With PBE, we obtain for LiCaCu$_{2}$As$_{2}$ in P6$_{3}$/mmc, hexagonal an E$_{f}$ of -0.60 eV per atom.